First-principles data

compound; space group; functional; formation energy per atom [eV per atom]
C6H14Cl4CoN2; P21/c, #14; rVV10; -0.36
CdSnZnSe3; P3m1, #156; rMS-RPBEl; -0.33